ωB97X-D3(BJ) gives the reactant complex of the gas-phase ligand exchange Ti(CH3CH(CH3)O)4 + Al(CH3)3 → Ti(CH3CH(CH3)O)3(CH3) + Al(CH3CH(CH3)O)(CH3)2 (singlet) a Ti-O distance (bond that the reaction breaks) of 1.91 Å, a Ti-O Mayer bond order (bond that the reaction breaks) of 0.57, a Al-C distance (bond that the reaction breaks) of 1.99 Å, a Al-C Mayer bond order (bond that the reaction breaks) of 0.96, a Ti-C distance (bond that the reaction forms) of 3.12 Å and a Ti-C Mayer bond order (bond that the reaction forms) of 0.09.

B3LYP-D4/C-PCM gives the second intermediate in the aqueous cleavage of the Ti-O bond of TiF3-OSi(OH)3 (a cluster model of a silicate of Ti) by HF (3 further explicit waters, etchant at 1 mol/L, a path on which the metal first binds the new group; at this point: with the bond whole and a new group other than water on the metal) a Ti-O distance (bond to the leaving group) of 2.182 Å.